DFT results

Formula; Symmetry; Case; Theory; Remark; Result
Ru4Al3B2; P4/mmm, No. 123; dilute substitutional O on the B site (O_B); r2SCAN; with a chemical potential of -0.75 eV for the replaced atom; solution energy relative to the elemental solute 0.25 eV
Sr6YSc(BO3)6; R-3; (10-11) surface, ending in half a plane of ScO2 over O; r2SCAN; -; "position of filled surface states above the valence band edge 1.11 eV; depth of empty surface states below the conduction band minimum 0.65 eV; direction-averaged surface stress (tensile positive) -0.1 N/m"